Calculated properties

## PdAu7Ag4 (P-1), neutral Au vacancy (site 3 of 4), 24-atom cell, from the pure elements
DFT (PBEsol) results
E_form: 0.99 eV

## Co2SnGe (P21/c), (001) slab, 10.7 Å thin film
HSE06 hybrid DFT results
remark: doubtful
work function: 4.52 eV

## VRu, (110) film, about 8 Å thick, with Cu for the outermost Ru
DFT (PBEsol) results
work function: 4.41 eV

## La8Ge5Sb (I-4), neutral point defect V_La (3-fold site), 28-atom simulation cell, with respect to the elemental phases
r2SCAN meta-GGA results
E_form: 2.85 eV

## MgTi4N5 (Immm), (010) surface, 8.4 Å film
HSE06 hybrid DFT results
remark: doubtful: it includes the strain energy of another functional's geometry
surface energy γ: 1.26 J/m2

## Fr2HgF2Cl2 (I4/mmm)
HISS results
computed lowest direct bandgap: 5.458 eV
orientationally averaged effective hole mass (harmonic average): 1.698 mₑ

## Fe3Ni (R-3m), neutral point defect V_Fe, 32-atom supercell, Ni-rich conditions
DFT (PBEsol) results
E_form: 1.93 eV

## CdHg3SSe3 (Amm2)
Stillinger-Weber (force field) results
transverse sound velocity v_t of the polycrystalline aggregate: 1.758 km s⁻¹
Debye temperature Θ_D from the average sound velocity: 194.7 K

## YNi2Zn3 (P6/mmm), point defect Lu_Y, 1 out of 6
DFT-LDA results
density of states within about 0.4 eV of the Fermi energy: 0.595 states/eV per atom

## HfZr2TiO8 (Imm2), (100) slab, 10.1 Å thin film
SevenNet-0 (machine-learned potential) results
remark: doubtful: a label or description may not fit the structure that was computed
surface energy γ: 0.88 J/m2

## PtGeTe (Pca21), neutral Te-on-Ge antisite, 24-atom cell, from the pure elements
HSE06 hybrid DFT results
remark: doubtful: it includes the strain energy of another functional's geometry
E_form: 1.30 eV

## BiSe2 (C2/m), sheet, 1 layer
HSE06+D3 results
computed lowest direct bandgap: 2.096 eV

## HfNiAl (P-62m), (10-10) slab, 11.8 Å thin film
r2SCAN meta-GGA results
work function: 3.96 eV

## La4As3Se (P2/c), neutral As-on-Se antisite, 32-atom cell
r2SCAN meta-GGA results
mean outward NN displacement Δr around the defect: -0.044 Å
maximum atomic displacement in the host lattice: 0.051 Å

## CaCu12 (C2/m)
r2SCAN meta-GGA results
density of states within about 0.4 eV of the Fermi energy: 0.301 states/eV per atom

## Ir2Sn3 (C2/c), (100) surface, 9.9 Å film
r2SCAN meta-GGA results
density of states within about 0.2 eV of the Fermi energy: 0.432 states/eV per atom

## BaSrGa4O8 (P-31m), neutral Ba interstitial, 42-atom cell, from the pure elements
HSE06 hybrid DFT results
remark: doubtful: it includes the strain energy of another functional's geometry
E_form: 3.95 eV

## NiCu6Al (P4/mmm), point defect Ag_Cu (next to 2 Al, 8 Cu and 2 Ni), 1 out of 24
HSE06 hybrid DFT results
remark: doubtful: it includes the strain energy of another functional's geometry
substitution energy E_sub: 0.50 eV

## TaZn8 (I4/mmm), (100) slab, 12.3 Å thin film
WC results
remark: doubtful: it includes the strain energy of another functional's geometry
surface energy γ: 1.46 J/m2

## VNi (P4/nmm), point defect Ag_Ni, 1 out of 16
r2SCAN meta-GGA results
density of states within about 0.4 eV of the Fermi energy: 0.910 states/eV per atom

## Na2AgCl3 (I4/mmm)
LAK results
electron effective mass: 0.41 mₑ

## Rb5CuSb2 (R-3m)
r2SCAN meta-GGA results
bulk modulus B: 16 GPa

## MgAg2TiS4 (I-4), point defect As_S, 1 out of 16
HSE06 hybrid DFT results
computed max. energy gap near E_F: 0.964 eV
computed HOMO-LUMO gap: 0.888 eV
M_tot per cell: 1 Bohr magnetons
maximum site-projected spin moment: 0.326 Bohr magnetons

## Hf3Ti4N7 (I4mm), point defect Zr_Ti (site 4 of 4), x_Zr = 25%
r2SCAN meta-GGA results
density of states within about 0.4 eV of the Fermi energy: 0.359 states/eV per atom

## Cd2ZnSe3 (Imm2), (010) slab, 12.6 Å thin film
HSE12 results
electron affinity χ: 3.94 eV

## LaCoAl6 (P4/mmm), point defect Zn_Al (5-fold site), 1 out of 24
SCAN+rVV10 results
remark: doubtful: it includes the strain energy of another functional's geometry
substitution energy E_sub: -0.29 eV

## CaPdBi (F-43m), (110) surface, 4.7 Å film
MS-PBEl results
density of states within about 0.2 eV of the Fermi energy: 0.730 states/eV per atom

## pyrite-type FeTe2, (001) slab, 15.4 Å thin film
r2SCAN meta-GGA results
ionisation energy: 4.92 eV

## La8Ge5Bi (I-4), point defect Sn_Ge (site 1 of 2), 1 out of 10
HSE12s+SOC results
density of states within about 0.4 eV of the Fermi energy: 0.531 states/eV per atom

## BaMgCu2 (R-3m), point defect Ag_Mg, 1 out of 8
r2SCAN+rVV10 results
density of states within about 0.4 eV of the Fermi energy: 0.486 states/eV per atom

## Ta4Nb4CN3 (P3m1), neutral point defect N_i, 48 atoms/cell
BEEF-vdW results
density of states within about 0.4 eV of the Fermi energy: 0.437 states/eV per atom

## Cu6ZnGa (P-6m2), point defect Si_Ga, 1 out of 6
r2SCAN meta-GGA results
density of states within about 0.4 eV of the Fermi energy: 0.283 states/eV per atom